Computed values

I bound to the Ti vacancy in Si1 Ti1 in No. 62 was studied in r2SCAN+rVV10 on rescaled r2SCAN geometries (remark: not checked against measurements; the lowest interstitial has a host atom off its site, which may take a high barrier to reach; in the undisturbed crystal it would dissolve less, bind to vacancies much more strongly and perhaps move faster; the small cell strains the interstitial, raising its energy), where its log10 of the vacancies per host atom needed to trap half of the I (100 °C) equals -74.1, its log10 of the vacancies per host atom needed to trap half of the I (400 °C) equals -41.0 and its log10 of the vacancies per host atom needed to trap half of the I (800 °C) equals -25.6.